First-principles data

Calculations on the point defect N_{C}⁰ (next to 6 Hf) in monoclinic Hf₃Zr₂C₂N₃ (No. 8) (simulation box of 30 atoms) with r²SCAN yield a density of states within about 0.4 eV of the Fermi level of 0.243 states/eV per atom. With HSE06, we obtain for the point defect Cl_{Te} (site 1 of 7) in monoclinic TiMo₃STe₇ (No. 6) (substituted fraction x = 1/14) a density of states within about 0.4 eV of the Fermi level of 0.412 states/eV per atom. With r²SCAN+rVV10, we obtain for the point defect Ni_{Pd} in trigonal Zr₃PtPd₂Al₃ (No. 157) (substituted fraction x = 1/6) a density of states within about 0.4 eV of the Fermi level of 0.605 states/eV per atom. Calculations on Hf2WCr3 (R-3m) with r²SCAN+rVV10 yield a density of states within about 0.4 eV of the Fermi level of 0.585 states/eV per atom. With r²SCAN, we obtain for N substituting for Ni (site 1 of 2) in SrNi4O8 (R-3m) (25% N) a density of states within about 0.4 eV of the Fermi level of 0.150 states/eV per atom, a spin polarisation near the Fermi level of 16.58 %, a net spin moment of the cell of 3 μB and a largest spin moment on one atom of 1.782 μB. Calculations on Tl substituting for Al (11-fold site) in δ-Pd2Al3 (P-3m1) (1 in 27) with HSEsol yield a density of states within about 0.4 eV of the Fermi level of 0.205 states/eV per atom. With PBEsol, we obtain for Fe9O10 (P-1) (remark: not the ground state) a density of states within about 0.4 eV of the Fermi level of 0.714 states/eV per atom, a spin polarisation near the Fermi level of -53.83 % and a largest spin moment on one atom of 3.620 μB. Calculations on the point defect Co_{Cu} (site 3 of 6) in monoclinic AgCu₂ (No. 8) (substituted fraction x = 1/24) with r²SCAN yield a density of states within about 0.4 eV of the Fermi level of 0.297 states/eV per atom, a spin polarisation near the Fermi level of -4.05 %, a net spin moment of the cell of 1.978 μB and a largest spin moment on one atom of 1.959 μB. Calculations on the point defect Cuᵢ⁰ in tetragonal Cd₂SnGeAs₄ (No. 121) (simulation box of 32 atoms) with r²SCAN+SOC yield a density of states within about 0.4 eV of the Fermi level of 0.131 states/eV per atom. With HSE06, we obtain for Sc5Bi4Te (I4/m) a density of states within about 0.4 eV of the Fermi level of 0.276 states/eV per atom. Calculations on CrPt2Ni (I-4m2) with r²SCAN yield a density of states within about 0.4 eV of the Fermi level of 1.029 states/eV per atom, a spin polarisation near the Fermi level of -17.63 % and a largest spin moment on one atom of 3.084 μB. Calculations on the point defect V_{Zn}⁰ (8-fold site) in hexagonal SrMg₆Zn₄ (No. 187) (simulation box of 33 atoms) with optB88-vdW yield a density of states within about 0.4 eV of the Fermi level of 0.403 states/eV per atom. Calculations on MnFe2Si (Fm-3m) with HSE06 yield a density of states within about 0.4 eV of the Fermi level of 0.703 states/eV per atom, a spin polarisation near the Fermi level of -62.70 % and a largest spin moment on one atom of 3.410 μB. With HSE12s, we obtain for orthorhombic BaAu (No. 62) a density of states within about 0.4 eV of the Fermi level of 0.580 states/eV per atom. Calculations on the point defect Sn_{Ni} in orthorhombic NiAl₃ (No. 62) (substituted fraction x = 1/8) with HSE03+SOC yield a density of states within about 0.4 eV of the Fermi level of 0.220 states/eV per atom. Calculations on rhombohedral CuAu₃InSb (No. 160) with LDA yield a density of states within about 0.4 eV of the Fermi level of 0.302 states/eV per atom. With PBEsol, we obtain for tetragonal Pb₂ZnSnTe₄ (No. 123) (remark: doubtful) a density of states within about 0.4 eV of the Fermi level of 0.257 states/eV per atom. Calculations on orthorhombic HfW₂TiO₈ (No. 44) with HSE06 yield a density of states within about 0.4 eV of the Fermi level of 0.065 states/eV per atom. With optB88-vdW, we obtain for monoclinic Nb₃WSeTe₇ (No. 8) a density of states within about 0.4 eV of the Fermi level of 0.650 states/eV per atom. With rMGGAC, we obtain for rock-salt NbC (No. 225) a density of states within about 0.4 eV of the Fermi level of 0.346 states/eV per atom. Calculations on the point defect Ir_{Pt} (site 3 of 4) in tetragonal Mg₂RuPt₉ (No. 123) (substituted fraction x = 1/18) with r²SCAN+SOC yield a density of states within about 0.4 eV of the Fermi level of 0.874 states/eV per atom. With r²SCAN+SOC, we obtain for orthorhombic ScPtGe (No. 62) a density of states within about 0.4 eV of the Fermi level of 0.369 states/eV per atom. Calculations on the point defect Ag_{Rh} in triclinic Y₃RhSi₃ (No. 2) (substituted fraction x = 1/4) with r²SCAN yield a density of states within about 0.4 eV of the Fermi level of 0.533 states/eV per atom. With PBEsol, we obtain for the point defect Li_{Cu} (next to 8 Al, 1 Cu and 5 Ir) in tetragonal Ir₂Ni₃Cu₃Al₈ (No. 99) (substituted fraction x = 1/6) a density of states within about 0.4 eV of the Fermi level of 0.337 states/eV per atom.